DFT results

Ru-Co-Al compound RuCoAl2 (P4/mmm, No. 123), -2.4% (001) biaxial strain, out-of-plane dimension fixed | DFT (r2SCAN) | density of states within about 0.2 eV of the Fermi level 0.418 states/eV per atom | mean Fermi velocity 5.038 10⁵ m/s | energy relative to the unstrained cell 22.98 meV/atom | mean in-plane stress, positive in tension -12.77 GPa
ordered In0.75Ga0.25N (Pm-3m, No. 221) | DFT (r2SCAN) (remark: doubtful) | density of states within about 0.2 eV of the Fermi level 0.063 states/eV per atom
vanadium (V) (Im-3m, No. 229) | revPBE | density of states within about 0.2 eV of the Fermi level 1.787 states/eV per atom | mean Fermi velocity 3.909 10⁵ m/s
NiCoSi4 (nickel cobalt silicide) (R-3m, No. 166), under an applied pressure of 1.5 GPa | optB88-vdW | density of states within about 0.2 eV of the Fermi level 0.197 states/eV per atom
Ni6SiTe2 (I4mm, No. 107) | r2SCAN+rVV10 | density of states within about 0.2 eV of the Fermi level 0.556 states/eV per atom
ZrTi2PdSi4 (Pm), +1% biaxial strain in the (010) plane | DFT-PBEsol | density of states within about 0.2 eV of the Fermi level 0.655 states/eV per atom | energy relative to the unstrained cell 2.112 meV/atom | mean in-plane stress, positive in tension 2.104 GPa
InGaS2 (P4/mmm) | SCAN | density of states within about 0.2 eV of the Fermi level 0.334 states/eV per atom
lutetium monotelluride (LuTe) (P6_3/mmc, No. 194) | SCAN | density of states within about 0.2 eV of the Fermi level 0.788 states/eV per atom | mean Fermi velocity 4.033 10⁵ m/s
MoVSSe3 (P3m1, No. 156), biaxially strained by -1% in the (0001) plane | PBE+D3(BJ) | density of states within about 0.2 eV of the Fermi level 0.333 states/eV per atom | spin polarisation near the Fermi level -37.02 % | largest spin moment on one atom 0.732 μB | energy relative to the unstrained cell 2.525 meV/atom | mean in-plane stress, positive in tension -2.164 GPa
Fe-Pt-Ni compound Fe2PtNi (Pmmm, No. 47) | RPBE | density of states within about 0.2 eV of the Fermi level 0.682 states/eV per atom | mean Fermi velocity 4.080 10⁵ m/s | spin polarisation near the Fermi level -54.52 % | largest spin moment on one atom 2.880 μB
silver ferrite (AgFeO2) (R-3m, No. 166), +4.5% axial strain along [1-100] at fixed cross-section | WC | density of states within about 0.2 eV of the Fermi level 0.780 states/eV per atom | mean Fermi velocity 1.307 10⁵ m/s | spin polarisation near the Fermi level -89.27 % | largest spin moment on one atom 0.994 μB
K2TiMoO6 (potassium titanium molybdenum oxide) (P4/mmm, No. 123), cell parameters taken from K2ZrMoO6 | DFT-PBE | density of states within about 0.2 eV of the Fermi level 0.104 states/eV per atom
NbSnS4 (C2/m), +2.4% biaxial strain in the (100) plane, other dimensions held | PBE+D3(BJ) | density of states within about 0.2 eV of the Fermi level 0.401 states/eV per atom | energy relative to the unstrained cell 10.24 meV/atom | mean in-plane stress, positive in tension 3.241 GPa
γ-titanium monohydride (P4_2/mmc, No. 131), biaxially strained by -1.2% in the (001) plane | DFT (r2SCAN) (remark: doubtful: the k-mesh, or the interpolation on it, may be too coarse) | density of states within about 0.2 eV of the Fermi level 0.479 states/eV per atom
CSi3 (P3m1, No. 156) | DFT (LDA) | density of states within about 0.2 eV of the Fermi level 0.165 states/eV per atom
Be-Al compound BeAl (Pm-3m, No. 221) | revPBE | density of states within about 0.2 eV of the Fermi level 0.335 states/eV per atom | mean Fermi velocity 13.86 10⁵ m/s | energy relative to the P-6m2 structure -35.45 meV/atom